First-principles data

With transition-state theory on optB88-vdW//r2SCAN+rVV10, we obtain for tetrakis(dimethylamido)hafnium adsorbed on a full inhibitor layer of p-toluidine (bound by toluidine + OH* → C7H8N* + H2O; 4.2 per nm²) on a-HfO2 (6.7 OH/nm²) (in-plane cell area 1.19 nm², pressure of the gas 10 Pa) (remark: not checked against measurements; one patch of a glass that a learned potential made; with estimated vibrations) a log10 of the equilibrium fractional coverage by the intact molecule, ignoring reactions (250 °C) of -7.3. Calculations on the reaction AlHMe2 → C2H6Al* + H* (by C-H scission, on the surface's metal atoms; AlHMe2 = hydridodimethylaluminium) at a full inhibitor layer of aniline (bound by aniline → C6H6N* + ½ H2; 4.5 per nm²) on TiN(100) (clean surface) (in-plane cell area 1.78 nm², pressure of the gas 10 Pa) with transition-state theory on rev-vdW-DF2//r2SCAN+rVV10 (remark: not checked against measurements; an unconfirmed saddle; with estimated vibrations) yield a log10 of the rate constant of the reaction from the adsorbed state in s⁻¹ (250 °C) of -10.8. Calculations on the reaction Ru(EtCp)2 → RuC14H17* + H* (Ru(EtCp)2 = bis(ethylcyclopentadienyl)ruthenium) at a full inhibitor layer of aniline (bound by aniline → C6H6N* + H*; 1.4 per nm²) on dried amorphous SiO2, with strained, exposed Si and 1.4 free OH per nm² (1.45 nm² cell, gas at 10 Pa) with transition-state theory on ωB97M-V//r2SCAN+rVV10 (remark: not checked against measurements; one patch of a glass that a learned potential made; the slab has a lower form; with estimated vibrations) yield a Arrhenius activation energy of the reaction from the adsorbed state (250 °C) of 2.66 eV, a log10 of the rate constant of the reaction from the adsorbed state in s⁻¹ (250 °C) of -14.6, a log10 of the reverse rate constant in s⁻¹ (250 °C) of 0.8 and a log10 of the forward rate per site in s⁻¹, ignoring the reverse reaction (250 °C) of -19.3. With transition-state theory on r2SCAN+rVV10, we obtain for the reaction Mo(NtBu)2(NMe2)2 → Mo(NtBu)(NMe2)2* + NtBu* (Mo(NtBu)2(NMe2)2 = bis(tert-butylimido)bis(dimethylamido)molybdenum) at a full inhibitor layer of aniline (bound by aniline → C6H6N* + ½ H2; 2.7 per nm²), less one molecule per cell, on clean W(110) surface (in-plane cell area 1.48 nm², pressure of the gas 10 Pa) (remark: not checked against measurements; from a constrained structure, not a true saddle; with estimated vibrations) a log10 of the prefactor of the reaction from the adsorbed state in s⁻¹ (250 °C) of 9.2 and a log10 of the rate constant of the reaction from the adsorbed state in s⁻¹ (250 °C) of -12.7. Calculations on the reaction Hf(MeCp)2Me2 → C14H19Hf* + H* (by C-H scission; Hf(MeCp)2Me2 = dimethylbis(methylcyclopentadienyl)hafnium) on clean Ru(0001) surface (supercell area of 1.57 nm²) with r2SCAN+rVV10 yield a C-H distance at the transition state (a bond that the reaction breaks) of 1.52 Å and a lower bound on the transition state's imaginary frequency of 946 cm-1.